Computed values

Within HSE06 with spin–orbit coupling, half-Heusler IrTiSb is found to have an undoped conductivity σ divided by scattering time τ at 900 K of 0.00094 ×10¹⁸ per Ω m s. Zr2N2Se (P63/mmc, No. 194) was studied in HSE06 with spin–orbit coupling, where its undoped conductivity σ divided by scattering time τ at 600 K equals 8.6e-05 ×10¹⁸ per Ω m s and its undoped conductivity σ divided by scattering time τ at 900 K equals 0.0063 ×10¹⁸ per Ω m s. Within r2SCAN with spin–orbit coupling, La3AsS6 (Cmc21) is found to have an undoped electrical conductivity over relaxation time along the a axis at 900 K of 1.4e-05 ×10¹⁸ per Ω m s, a conductivity-to-relaxation-time ratio (undoped, b direction, 900 K) of 9.9e-06 ×10¹⁸ per Ω m s and an intrinsic c-axis conductivity normalised by the relaxation time τ at 900 K of 2.5e-05 ×10¹⁸ per Ω m s. Within HSE06 with spin–orbit coupling, FeAs4 (C2/m) is found to have a ratio of electrical conductivity to relaxation time along the highest-conductivity axis at 300 K without doping of 1.1e-05 ×10¹⁸ per Ω m s, a ratio of electrical conductivity to relaxation time along the highest-conductivity axis at 600 K without doping of 0.023 ×10¹⁸ per Ω m s, a ratio of electrical conductivity to relaxation time along the highest-conductivity axis at 900 K without doping of 0.40 ×10¹⁸ per Ω m s, an undoped σ/τ along the second-best conducting axis at 300 K of 2.3e-06 ×10¹⁸ per Ω m s, an undoped σ/τ along the second-best conducting axis at 600 K of 0.0045 ×10¹⁸ per Ω m s and an undoped σ/τ along the second-best conducting axis at 900 K of 0.076 ×10¹⁸ per Ω m s. ZrLa2S5 (Pnma, No. 62) was studied in r2SCAN with spin–orbit coupling, where its undoped conductivity σ divided by scattering time τ at 600 K equals 3.8e-06 ×10¹⁸ per Ω m s. Nb2MgO4 (Pbcm, No. 57) was studied in HSE06 with spin–orbit coupling, where its undoped conductivity σ divided by scattering time τ at 900 K equals 3e-05 ×10¹⁸ per Ω m s. LiSrBi (Pnma) was studied in HSE06 with spin–orbit coupling, where its intrinsic c-axis conductivity normalised by the relaxation time τ at 300 K equals 5.6e-05 ×10¹⁸ per Ω m s, its intrinsic c-axis conductivity normalised by the relaxation time τ at 600 K equals 0.025 ×10¹⁸ per Ω m s and its intrinsic c-axis conductivity normalised by the relaxation time τ at 900 K equals 0.27 ×10¹⁸ per Ω m s. CaGe2 (P-3m1) was studied in HSE06 with spin–orbit coupling, where its intrinsic c-axis conductivity normalised by the relaxation time τ at 300 K equals 70 ×10¹⁸ per Ω m s, its intrinsic c-axis conductivity normalised by the relaxation time τ at 600 K equals 64 ×10¹⁸ per Ω m s and its intrinsic c-axis conductivity normalised by the relaxation time τ at 900 K equals 60 ×10¹⁸ per Ω m s. CuAgBa2S2F2 (P-4m2, No. 115) was studied in r2SCAN with spin–orbit coupling, where its undoped conductivity σ divided by scattering time τ at 900 K equals 5.7e-05 ×10¹⁸ per Ω m s. CuY3GeS7 (P63, No. 173) was studied in r2SCAN with spin–orbit coupling, where its undoped electrical conductivity over relaxation time along the a axis at 900 K equals 1.2e-05 ×10¹⁸ per Ω m s and its intrinsic c-axis conductivity normalised by the relaxation time τ at 900 K equals 2.6e-05 ×10¹⁸ per Ω m s. Within HSE06 with spin–orbit coupling, In2Zn3S6 (P3m1, No. 156) is found to have an intrinsic c-axis conductivity normalised by the relaxation time τ at 600 K of 0.0023 ×10¹⁸ per Ω m s and an intrinsic c-axis conductivity normalised by the relaxation time τ at 900 K of 0.037 ×10¹⁸ per Ω m s. YLa4N5 (I4, No. 79) was studied in HSE06 with spin–orbit coupling, where its undoped electrical conductivity over relaxation time along the a axis at 600 K equals 0.00093 ×10¹⁸ per Ω m s, its undoped electrical conductivity over relaxation time along the a axis at 900 K equals 0.037 ×10¹⁸ per Ω m s, its intrinsic c-axis conductivity normalised by the relaxation time τ at 600 K equals 0.00034 ×10¹⁸ per Ω m s and its intrinsic c-axis conductivity normalised by the relaxation time τ at 900 K equals 0.015 ×10¹⁸ per Ω m s. CuHg2BSe4 (I-4) was studied in HSE06 with spin–orbit coupling, where its undoped conductivity σ divided by scattering time τ at 300 K equals 4.9e-06 ×10¹⁸ per Ω m s, its undoped conductivity σ divided by scattering time τ at 600 K equals 0.0072 ×10¹⁸ per Ω m s and its undoped conductivity σ divided by scattering time τ at 900 K equals 0.11 ×10¹⁸ per Ω m s. Within HSE06 with spin–orbit coupling, Pt4Zr3Sb4 (I-42m, No. 121) is found to have an undoped electrical conductivity over relaxation time along the a axis at 600 K of 1.6e-05 ×10¹⁸ per Ω m s. Within HSE06 with spin–orbit coupling, Sn2Be2AsP3 (C2, No. 5) is found to have a ratio of electrical conductivity to relaxation time along the highest-conductivity axis at 900 K without doping of 0.0013 ×10¹⁸ per Ω m s, an undoped σ/τ along the second-best conducting axis at 900 K of 0.0012 ×10¹⁸ per Ω m s and a σ/τ (no doping, third principal direction, T = 900 K) of 0.00048 ×10¹⁸ per Ω m s. Bi2Ge3S6 (C2/m, No. 12) was studied in r2SCAN with spin–orbit coupling (remark: The undoped crystal's own electrons and holes change the coefficient by 10 μV/K or more up to 10¹⁸ per cm³ at 300 K, up to 10¹⁹ at 600 K and up to 10²⁰ at 900 K, and the second set's often at heavier doping and lower temperature too. Those values, of which some even have their sign reversed, hang on the gap, and on giving electrons and holes the same relaxation time. r2SCAN usually makes a gap too narrow. HSE06 gives these bands a gap of 0.38 eV), where its σ/τ (no doping, third principal direction, T = 300 K) equals 0.028 ×10¹⁸ per Ω m s, its σ/τ (no doping, third principal direction, T = 600 K) equals 0.35 ×10¹⁸ per Ω m s and its σ/τ (no doping, third principal direction, T = 900 K) equals 1.1 ×10¹⁸ per Ω m s. Sr5Te4S (I4/mmm, No. 139) was studied in HSE06 with spin–orbit coupling, where its undoped electrical conductivity over relaxation time along the a axis at 900 K equals 1.1e-05 ×10¹⁸ per Ω m s and its intrinsic c-axis conductivity normalised by the relaxation time τ at 900 K equals 5.6e-06 ×10¹⁸ per Ω m s. Within HSE06 with spin–orbit coupling, PbS (Cmcm) is found to have a conductivity-to-relaxation-time ratio (undoped, b direction, 600 K) of 2.3e-05 ×10¹⁸ per Ω m s. Within HSE06 with spin–orbit coupling, indium(III) selenide (In2Se3) (P-3m1, No. 164) is found to have an undoped conductivity σ divided by scattering time τ at 300 K of 7.7e-05 ×10¹⁸ per Ω m s. CuYCaTe2Se (Cmcm, No. 63) was studied in r2SCAN with spin–orbit coupling (remark: The undoped crystal's own electrons and holes change the coefficient by 10 μV/K or more up to 10¹⁹ per cm³ at 900 K, and the second set's often at heavier doping and lower temperature too. Those values hang on the gap, and on giving electrons and holes the same relaxation time. r2SCAN usually makes a gap too narrow. HSE06 gives these bands a gap of 1.01 eV), where its undoped conductivity σ divided by scattering time τ at 300 K equals 2e-06 ×10¹⁸ per Ω m s. Within HSE06 with spin–orbit coupling, palladium dioxide (PdO2) (Pnnm, No. 58) is found to have an undoped electrical conductivity over relaxation time along the a axis at 600 K of 1.2e-05 ×10¹⁸ per Ω m s, an undoped electrical conductivity over relaxation time along the a axis at 900 K of 0.0029 ×10¹⁸ per Ω m s, a conductivity-to-relaxation-time ratio (undoped, b direction, 600 K) of 2.2e-05 ×10¹⁸ per Ω m s, a conductivity-to-relaxation-time ratio (undoped, b direction, 900 K) of 0.0047 ×10¹⁸ per Ω m s, an intrinsic c-axis conductivity normalised by the relaxation time τ at 600 K of 1.1e-05 ×10¹⁸ per Ω m s and an intrinsic c-axis conductivity normalised by the relaxation time τ at 900 K of 0.0025 ×10¹⁸ per Ω m s. BiBa4AsO (I4mm, No. 107) was studied in HSE06 with spin–orbit coupling, where its undoped conductivity σ divided by scattering time τ at 300 K equals 1.3e-06 ×10¹⁸ per Ω m s. Within HSE06 with spin–orbit coupling, SnCuYSe2S (Cmcm, No. 63) is found to have an undoped conductivity σ divided by scattering time τ at 900 K of 6.5e-05 ×10¹⁸ per Ω m s. Sr4AsNTe (Cmcm, No. 63) was studied in r2SCAN with spin–orbit coupling (remark: The undoped crystal's own electrons and holes change the coefficient by 10 μV/K or more up to 10¹⁹ per cm³ at 900 K, and the second set's often at heavier doping and lower temperature too. Those values hang on the gap, and on giving electrons and holes the same relaxation time. r2SCAN usually makes a gap too narrow. HSE06 gives these bands a gap of 1.13 eV), where its undoped conductivity σ divided by scattering time τ at 300 K equals 3.4e-06 ×10¹⁸ per Ω m s. Within HSE06 with spin–orbit coupling, In2BaAs2 (P2/m, No. 10) is found to have a ratio of electrical conductivity to relaxation time along the highest-conductivity axis at 300 K without doping of 2.9e-06 ×10¹⁸ per Ω m s and an undoped σ/τ along the second-best conducting axis at 300 K of 2.3e-06 ×10¹⁸ per Ω m s. W2Bi3SbO12 (P1, No. 1) was studied in r2SCAN with spin–orbit coupling, where its ratio of electrical conductivity to relaxation time along the highest-conductivity axis at 900 K without doping equals 5.9e-05 ×10¹⁸ per Ω m s, its undoped σ/τ along the second-best conducting axis at 900 K equals 4.2e-05 ×10¹⁸ per Ω m s and its σ/τ (no doping, third principal direction, T = 900 K) equals 2.1e-06 ×10¹⁸ per Ω m s. Sc2GeS4 (Pnma, No. 62) was studied in r2SCAN with spin–orbit coupling, where its undoped electrical conductivity over relaxation time along the a axis at 600 K equals 5.7e-06 ×10¹⁸ per Ω m s, its conductivity-to-relaxation-time ratio (undoped, b direction, 600 K) equals 1.5e-05 ×10¹⁸ per Ω m s and its intrinsic c-axis conductivity normalised by the relaxation time τ at 600 K equals 8.5e-06 ×10¹⁸ per Ω m s. full-Heusler AlNbFe2 (Fm-3m, No. 225) was studied in HSE06 with spin–orbit coupling, where its undoped conductivity σ divided by scattering time τ at 600 K equals 0.00012 ×10¹⁸ per Ω m s and its undoped conductivity σ divided by scattering time τ at 900 K equals 0.0086 ×10¹⁸ per Ω m s. half-Heusler TiFeTe was studied in HSE06 with spin–orbit coupling, where its undoped conductivity σ divided by scattering time τ at 900 K equals 0.00014 ×10¹⁸ per Ω m s. Within r2SCAN with spin–orbit coupling, Sn2Ba3 (P43212, No. 96) (remark: The undoped crystal's own electrons and holes change the coefficient by 10 μV/K or more up to 10¹⁹ per cm³ at 600 K and up to 10²⁰ at 900 K, and the second set's often at heavier doping and lower temperature too. Those values, of which some even have their sign reversed, hang on the gap, and on giving electrons and holes the same relaxation time. r2SCAN usually makes a gap too narrow. HSE06 gives these bands a gap of 0.71 eV) is found to have an intrinsic c-axis conductivity normalised by the relaxation time τ at 300 K of 3.7e-05 ×10¹⁸ per Ω m s, an intrinsic c-axis conductivity normalised by the relaxation time τ at 600 K of 0.028 ×10¹⁸ per Ω m s and an intrinsic c-axis conductivity normalised by the relaxation time τ at 900 K of 0.26 ×10¹⁸ per Ω m s. tungsten ditelluride (WTe2) (P-6m2, No. 187) was studied in HSE06 with spin–orbit coupling, where its intrinsic c-axis conductivity normalised by the relaxation time τ at 600 K equals 0.00016 ×10¹⁸ per Ω m s and its intrinsic c-axis conductivity normalised by the relaxation time τ at 900 K equals 0.0061 ×10¹⁸ per Ω m s. In2GeS4 (Pnma) was studied in HSE06 with spin–orbit coupling, where its undoped electrical conductivity over relaxation time along the a axis at 600 K equals 1.1e-05 ×10¹⁸ per Ω m s, its conductivity-to-relaxation-time ratio (undoped, b direction, 600 K) equals 2.1e-05 ×10¹⁸ per Ω m s and its intrinsic c-axis conductivity normalised by the relaxation time τ at 600 K equals 7.7e-06 ×10¹⁸ per Ω m s.